First-principles data

According to r²SCAN, a neutral Al vacancy (site 3 of 4) in IrCu2Al9 (P4/mmm) (48-atom cell) has a density of states within about 0.4 eV of the Fermi energy of 0.330 states/eV per atom. At the OFR2 level, a neutral Pt vacancy in Ru3PtGa4 (R-3m) (32-atom cell) shows a density of states within about 0.4 eV of the Fermi energy of 0.436 states/eV per atom. At the HISS level, a neutral vacant Ag site (Va_Ag) (site 4 of 4) in Ag4Al7 (#1) (supercell of 33 atoms) shows a density of states within about 0.4 eV of the Fermi energy of 0.275 states/eV per atom. According to r²SCAN, Fe substituting for Ru in WMoRuIr (Pmmm) (1 in 8) has a density of states within about 0.4 eV of the Fermi energy of 0.709 states/eV per atom, a near-E_F spin polarization of -4.76 %, a net spin magnetization integrated over the cell of 2.075 Bohr magnetons and a maximum site-projected spin moment of 2.498 Bohr magnetons. According to LDA, Se incorporated on the P sublattice (Se_P) (next to 1 B) in GaBPSb (#8) (1 of 6 replaced) has a density of states within about 0.4 eV of the Fermi energy of 0.178 states/eV per atom. At the rVV10 level, VSnS3Te (P3m1) shows a density of states within about 0.4 eV of the Fermi energy of 0.476 states/eV per atom, a near-E_F spin polarization of 69.21 % and a maximum site-projected spin moment of 1.240 Bohr magnetons. According to HSE, neutral antisite Si on the Pd sublattice (Si_Pd) in Ti2PdSi2 (#12) (supercell of 30 atoms) has a density of states within about 0.4 eV of the Fermi energy of 0.426 states/eV per atom. According to MS0, Ag2La4HgSn (#47) has a density of states within about 0.4 eV of the Fermi energy of 0.883 states/eV per atom. According to HISS, a neutral vacant Pt site (Va_Pt) in Sr2PtAl (#160) (supercell of 28 atoms) has a density of states within about 0.4 eV of the Fermi energy of 0.672 states/eV per atom. At the LDA level, CaAgGa4 (#12) shows a density of states within about 0.4 eV of the Fermi energy of 0.353 states/eV per atom. At the r2SCAN+D3(BJ)+SOC level, Ti3NbN (#221) shows a density of states within about 0.4 eV of the Fermi energy of 0.604 states/eV per atom. At the AM05 level, a neutral Ag-on-Pt antisite in PtAgCu3 (I4mm) (25-atom cell) (remark: doubtful) shows a density of states within about 0.4 eV of the Fermi energy of 0.367 states/eV per atom. At the HSE level, a neutral vacant Nb site (Va_Nb) (site 5 of 5) in Nb14MoIn (#123) (supercell of 32 atoms) shows a density of states within about 0.4 eV of the Fermi energy of 0.853 states/eV per atom. At the r²SCAN level, Sr incorporated on the Eu sublattice (Sr_Eu) (10-fold site) in Eu3Pt2 (#148) (1 of 18 replaced) shows a density of states within about 0.4 eV of the Fermi energy of 3.567 states/eV per atom, a near-E_F spin polarization of 88.44 %, a net spin magnetization integrated over the cell of 120.7 Bohr magnetons and a maximum site-projected spin moment of 6.891 Bohr magnetons. According to AM05, U3Al2Si3 (#108) has a density of states within about 0.4 eV of the Fermi energy of 1.786 states/eV per atom. According to GGA-PBEsol, V substituting for Pt in PtCoO2 (R-3m) (1 in 7) has a density of states within about 0.4 eV of the Fermi energy of 0.328 states/eV per atom, a near-E_F spin polarization of 31.97 %, a net spin magnetization integrated over the cell of 2.07 Bohr magnetons and a maximum site-projected spin moment of 1.266 Bohr magnetons. At the HSE level, Sr2Pd4AuGa3 (P-4m2) shows a density of states within about 0.4 eV of the Fermi energy of 0.385 states/eV per atom. According to GGA-PBEsol, a neutral vacant Ir site (Va_Ir) (site 2 of 2) in MoIr6Rh (#187) (supercell of 24 atoms) has a density of states within about 0.4 eV of the Fermi energy of 0.959 states/eV per atom. According to r2SCAN+rVV10, a neutral V vacancy (site 3 of 7) in V15Co (Cmmm) (32-atom cell) has a density of states within about 0.4 eV of the Fermi energy of 1.309 states/eV per atom. According to rMS-RPBEl, Te incorporated on the P sublattice (Te_P) in AsP (#166) (1 of 26 replaced) has a density of states within about 0.4 eV of the Fermi energy of 0.204 states/eV per atom. At the MS-B86bl level, the neutral Zn self-interstitial (Zn_i) in Zr8ZnN4 (#2) (supercell of 26 atoms) shows a density of states within about 0.4 eV of the Fermi energy of 0.476 states/eV per atom. At the HSE level, a neutral vacant Zn site (Va_Zn) in V2ZnN (#166) (supercell of 28 atoms) shows a density of states within about 0.4 eV of the Fermi energy of 0.408 states/eV per atom. At the MS-PBEl level, Ge incorporated on the Ir sublattice (Ge_Ir) in tetragonal VIr (1 of 16 replaced) shows a density of states within about 0.4 eV of the Fermi energy of 0.922 states/eV per atom. At the vdW-DF-cx level, neutral antisite Ag on the Rh sublattice (Ag_Rh) in Rh2AgZn3 (#123) (supercell of 24 atoms) shows a density of states within about 0.4 eV of the Fermi energy of 0.286 states/eV per atom.